Calculated properties

## AlZn7Ca2 [No. 115], La(Ca), 1/8 substitution
DFT-r2SCAN results
length of lattice vector a: 4.167 Å
unit-cell parameter c: 10.79 Å
mean dopant-site bond length (CN = 16): 3.317 Å
change in average atomic volume: 0.693 %

## Pd3Na2O4 [No. 71]
DFT-PBEsol results
length of lattice vector a: 3.048 Å
cell parameter along the b axis: 5.428 Å
unit-cell parameter c: 13.20 Å

## Zn7MgSSe7 [No. 8]
DFT-r2SCAN results
length of lattice vector a: 11.32 Å
cell parameter along the b axis: 8.008 Å
unit-cell parameter c: 9.812 Å

## cubic triniobium tin, In(Nb), 1/24 substitution
DFT-r2SCAN results
length of lattice vector a: 5.316 Å
mean dopant-site bond length (CN = 14): 3.146 Å
change in average atomic volume: 0.684 %

## Ti4N [No. 65], As(N), 1/6 substitution
DFT-r2SCAN results
length of lattice vector a: 7.119 Å
cell parameter along the b axis: 6.890 Å
unit-cell parameter c: 3.099 Å
mean dopant-site bond length (CN = 6): 2.367 Å
change in average atomic volume: 4.262 %

## Zn3MgS4 [No. 25]
DFT-HSE06 results
length of lattice vector a: 3.873 Å
cell parameter along the b axis: 7.757 Å
unit-cell parameter c: 5.486 Å

## zinc indium selenide [No. 156]
r²SCAN+D3(BJ) results
length of lattice vector a: 4.036 Å
unit-cell parameter c: 12.93 Å
density ρ: 5.561 g/cc
⟨dNN⟩: 2.554 Å
average spacing between neighboring layers: 12.93 Å
experiment: ZnIn2Se4 (defect chalcopyrite, I-4): density 5.44 g/cm³

## TiPt2CuAl2 [P2/m]
DFT-r2SCAN results
length of lattice vector a: 4.662 Å
cell parameter along the b axis: 7.947 Å
unit-cell parameter c: 5.287 Å
density ρ: 10.24 g/cc
⟨dNN⟩: 2.486 Å
conventional unit cell angle β: 113.1 deg

## BiS2 [C2/m]
r²SCAN+D3(BJ) results
length of lattice vector a: 15.79 Å
cell parameter along the b axis: 4.021 Å
unit-cell parameter c: 11.41 Å

## TiAu2 [I4/mmm], Ge substituting for Ti, 1 in 9
DFT-r2SCAN results
length of lattice vector a: 3.448 Å
unit-cell parameter c: 8.580 Å
mean dopant-site bond length (CN = 10): 2.840 Å
change in average atomic volume: 0.752 %

## Rh8V, (100) surface slab, ~8 Å slab cut parallel to the {110} planes of the cubic parent structure
DFT-PBEsol results
length of lattice vector a: 3.764 Å
cell parameter along the b axis: 8.003 Å
⟨dNN⟩: 2.561 Å
thickness t measured between outermost atomic centres: 6.522 Å

## LaSAt [No. 166], As(S), 1/8 substitution
r²SCAN+D3(BJ) results
length of lattice vector a: 4.761 Å
unit-cell parameter c: 33.81 Å
mean dopant-site bond length (CN = 4): 2.942 Å
change in average atomic volume: 0.999 %

## InSc3O [No. 166], P(O), 1/7 substitution
DFT-r2SCAN results
length of lattice vector a: 6.356 Å
unit-cell parameter c: 7.784 Å
mean dopant-site bond length (CN = 6): 2.409 Å
change in average atomic volume: 4.155 %

## NiCoFeB3 [No. 6]
DFT-PBEsol results
length of lattice vector a: 3.876 Å
cell parameter along the b axis: 2.986 Å
unit-cell parameter c: 8.008 Å

## inverse spinel nickel aluminum oxide [No. 74]
DFT-r2SCAN results
length of lattice vector a: 5.615 Å
cell parameter along the b axis: 5.728 Å
unit-cell parameter c: 8.056 Å

## SrCo2Al9 [P6/mmm], Pt substituting for Co, 1 in 4
DFT-r2SCAN results
length of lattice vector a: 7.907 Å
unit-cell parameter c: 3.948 Å
mean dopant-site bond length (CN = 9): 2.550 Å
change in average atomic volume: 2.735 %

## Fe3Se4 [R-3], S substituting for Se (4-fold site), 1 in 16
DFT-PBEsol results
length of lattice vector a: 8.977 Å
unit-cell parameter c: 10.12 Å
mean dopant-site bond length (CN = 4): 2.226 Å
change in average atomic volume: -0.986 %

## Zr4AsN2S [P-6m2]
DFT-r2SCAN results
length of lattice vector a: 3.428 Å
unit-cell parameter c: 12.11 Å

## Al2InScN4 [No. 156], O(N) (site 1 of 8), 1/32 substitution
DFT-r2SCAN results
length of lattice vector a: 3.303 Å
unit-cell parameter c: 21.43 Å
mean dopant-site bond length (CN = 4): 2.082 Å
change in average atomic volume: 0.027 %

## SnWS4 [No. 8]
r²SCAN+rVV10 results
length of lattice vector a: 12.12 Å
cell parameter along the b axis: 3.362 Å
unit-cell parameter c: 6.253 Å
density ρ: 5.701 g/cc
⟨dNN⟩: 2.442 Å
conventional unit cell angle β: 99.88 deg

## wolframite-type ScTaO4 [P2/c], Lu substituting for Ta, 12.5% Lu
DFT-r2SCAN results
length of lattice vector a: 4.821 Å
cell parameter along the b axis: 5.726 Å
unit-cell parameter c: 5.153 Å
mean dopant-site bond length (CN = 6): 2.170 Å
change in average atomic volume: 1.798 %

## TiHf3S4Se4, freestanding sheet
DFT-r2SCAN results
length of lattice vector a: 3.669 Å
cell parameter along the b axis: 12.66 Å
thickness t measured between outermost atomic centres: 3.178 Å

## Al2Ti5C3 MAX phase, Mg(Al), 1/8 substitution
DFT-r2SCAN results
length of lattice vector a: 3.068 Å
unit-cell parameter c: 48.91 Å
mean dopant-site bond length (CN = 12): 3.015 Å
change in average atomic volume: 1.028 %

## cubic antiperovskite Ca3GeO [Pm-3m], C substituting for O, 25% C
DFT-r2SCAN results
length of lattice vector a: 4.764 Å
mean dopant-site bond length (CN = 6): 2.397 Å
change in average atomic volume: 3.829 %